First-principles data

Crystal; Theory; Remark; Energy of the transition state relative to the gas-phase reactant [eV]
Si3H8* dissociation into SiH3SiHSiH3* and H* on the Si-terminated C49-TiSi2(021) surface (a < c < b); rev-vdW-DF2; "this method missed its lab check; further bonds break past the saddle"; -1.01